Calculated properties

r²SCAN with HSE06's shift gives melt-quenched amorphous Ge34S66 (remark: a learned potential made the glass) a refractive index at 1550 nm of 2.140. r²SCAN+rVV10 gives melt-quenched amorphous Ge25S67Se8 (remark: a learned potential made the glass) a harmonic heat capacity (500 K) of 0.517 J/(g K) and a harmonic heat capacity (600 K) of 0.525 J/(g K). r²SCAN+rVV10 gives melt-quenched amorphous 62.8HfO2–18.8ZrO2–13.6SiO2–4.7Y2O3 (mol%) (remark: a learned potential made the glass) a density of 7.433 g/cm³, a Young's modulus of 126.730 GPa, a mean coordination of the cations of 6.094, a mean bond length of 2.085 Å and a formation energy of -3.621 eV/atom. r2SCAN predicts that melt-quenched amorphous Si38As29Se33 (remark: a learned potential made the glass) has a static dielectric constant of 9.233. r2SCAN predicts that amorphous Si68Li32 oxide (remark: a learned potential made the glass) has a static dielectric constant of 5.462. r²SCAN+rVV10 gives amorphous Al40Si40Ca20 oxide (remark: a learned potential made the glass; this method failed its lab check; its conductivities tend to be low) a Allen-Feldman thermal conductivity at 300 K of 0.959 W/(m K) and a thermal diffusivity at 300 K of 0.472 mm²/s. r²SCAN+rVV10 gives melt-quenched amorphous Si0.4Al0.31Hf0.29O1.208N0.425 (remark: a learned potential made the glass) a harmonic heat capacity (500 K) of 0.561 J/(g K) and a harmonic heat capacity (600 K) of 0.591 J/(g K). HSE06 predicts that interstitial Cl in amorphous In2O3 (mean over sites, Fermi level at the valence band's top, against Cl2 molecules) (remark: this method failed its lab check; a learned potential made the glass) has a formation energy (charge +1) of 0.09 eV, a formation energy (charge 0) of 1.86 eV and a formation energy (charge -1) of 2.93 eV. HSE06 gives Ce on La's site in amorphous La2Si2O7 (remark: this method failed its lab check; a learned potential made the glass) a standard deviation over sites of the transition level above valence band (+1/0) of 0.47 eV. r2SCAN predicts that a-Ta73Ni27 (remark: a learned potential made the glass; some cells are partly ordered; this method failed its lab check) has a total thermal conductivity (600 K) of 10.6 W/(m K). r²SCAN+rVV10 gives amorphous Si43La24Nb19Bi14 oxide (remark: a learned potential made the glass; this method failed its lab check; its conductivities tend to be low) a Allen-Feldman thermal conductivity (600 K) of 0.682 W/(m K). r²SCAN+rVV10 predicts that melt-quenched amorphous Si0.62Al0.27Ca0.11O0.933N0.548 (remark: a learned potential made the glass) has a mean Born charge (Al) of 2.74 e, a mean Born charge (Ca) of 2.44 e, a mean Born charge (N) of -2.21 e, a mean Born charge (O) of -1.89 e and a mean Born charge (Si) of 3.16 e. r²SCAN+rVV10 gives melt-quenched amorphous As30Ge11Si11Te48 (remark: a learned potential made the glass) a density of 4.94 g/cm³. r²SCAN+rVV10 gives amorphous Ge24Se65S11 (remark: a learned potential made the glass) a density of 3.987 g/cm³, a Young's modulus of 14.813 GPa, a mean coordination of 2.480, a mean bond length of 2.350 Å and a formation energy of -0.143 eV/atom. r²SCAN+rVV10 gives melt-quenched amorphous 40In2O3–26.7Ga2O3–33.3SnO2 (mol%) (remark: a learned potential made the glass) an electronic dielectric constant of 4.18 and a static dielectric constant of 14.9. r²SCAN+rVV10 predicts that amorphous La95Zr5 oxide (remark: a learned potential made the glass) has a density of 6.10 g/cm³.